Simulation summary

1. SnPtS2Se2 (C2/m): PBE+D3(BJ) density of states within about 0.2 eV of the Fermi energy 0.061 states/eV per atom